DFT results

Within DFT (r2SCAN), the recoil ejection of AlCl from the surface of pristine Al(100) after an uptake of 3.1 Cl atoms nm⁻² (kick along the outward normal to the group fragment of 1 Al and 1 Cl as a whole, which has 1 Al-Al and 2 Al-Cl bonds to the surface and whose Al lies 1.87 Å below the highest atom, 1.27 nm² cell at 0 K) is found to have a mean Bader charge of the Cl bonded to it (before the kick) of -0.87 e.